First-principles data

According to r2SCAN+rVV10, monoclinic CsZnSnBr5 (C2/c, monoclinic) has an electric field gradient (EFG) Vzz at cesium nuclei of 6.39 ×10²¹ V/m², an asymmetry parameter η of the Cs EFG tensor of 0.45, a magnitude of the Cs quadrupole coupling constant of 0.530 MHz, a Cs NQR frequency ν_NQR (highest line) of 0.111 MHz, an electric field gradient (EFG) Vzz at zinc nuclei of -1.35 ×10²¹ V/m² and an asymmetry parameter η of the Zn EFG tensor of 0.03. According to r²SCAN, Rb2NaNbOF5 (I4mm) has a magnitude of the Na quadrupole coupling constant of 0.776 MHz, a Na NQR frequency ν_NQR (highest line) of 0.388 MHz, an electric field gradient (EFG) Vzz at niobium nuclei of -0.81 ×10²¹ V/m², an asymmetry parameter η of the Nb EFG tensor of 0.00, a magnitude of the Nb quadrupole coupling constant of 6.27 MHz and a Nb NQR frequency ν_NQR (highest line) of 1.05 MHz.